First-principles data

β-Si3N4, substitutional B on the Si site complexed with interstitial H, charge -1, spin 1/2, about C1 symmetry, nucleus: N with 3 Si at 1.73 to 1.76 Å, 2.46 Å from the atom with the most spin
functional: DD-PBE0 on HSE06 geometries
remark: this charge is never the stable one
isotropic ¹⁴N hfcc: 4.62 MHz
b(¹⁴N) in A∥ = a + 2b: 2.49 MHz
quadrupolar coupling constant C_Q for nitrogen-14: -2.33 MHz
spin-up minus spin-down electron count in the atom's Voronoi cell: 0.040 electrons

wurtzite GaN in No. 186, substitutional B on the Ga site complexed with a vacancy on the Ga sublattice, charge 0, spin 3/2, about C1 symmetry, nucleus: N with 3 Ga at 1.92 to 1.93 Å, 3.61 Å from the atom with the most spin
functional: PBEsol on HSE06 geometries
isotropic ¹⁴N hfcc: 8.07 MHz
b(¹⁴N) in A∥ = a + 2b: 9.58 MHz
quadrupolar coupling constant C_Q for nitrogen-14: 2.40 MHz
spin-up minus spin-down electron count in the atom's Voronoi cell: 0.641 electrons

2H-AlN, substitutional O on the N site complexed with interstitial H, charge +1, spin 1/2, about Cs symmetry, nucleus: N with 4 Al at 1.89 to 1.92 Å and 1 H at 2.14 Å, 2.14 Å from the atom with the most spin
functional: r2SCAN on HSE06 geometries
remark: this charge is never the stable one; in a test radical the isotropic part was over 25% off the all-electron value
isotropic ¹⁴N hfcc: 9.85 MHz
b(¹⁴N) in A∥ = a + 2b: 3.05 MHz

sinoite (Si2N2O), substitutional Fe on the Si site, charge 0, spin 2, about C1 symmetry, nucleus: N with 2 Si at 1.70 Å and 1 Fe at 1.88 Å, 1.88 Å from the atom with the most spin
functional: r2SCAN on HSE06 geometries
remark: in a test radical the isotropic part was over 25% off the all-electron value
isotropic ¹⁴N hfcc: 9.74 MHz
b(¹⁴N) in A∥ = a + 2b: -1.28 MHz